We ran MACE-MPA-0 (machine-learned potential) on K6OTe2 (Fm-3m) and found that its polycrystalline shear modulus in the Voigt-Reuss-Hill approximation is 8.42 GPa, its E_VRH is 20.52 GPa, its second-order elastic constant C11 is 31.90 GPa, its second-order elastic constant C12 is 2.34 GPa, its second-order elastic constant C44 is 5.67 GPa and its polycrystalline Poisson's ratio ν (Hill average) is 0.220. When Cu2Si (Immm) is calculated with PBEsol (remark: without LO-TO splitting), the highest-frequency Γ mode without LO–TO splitting is 293 1/cm.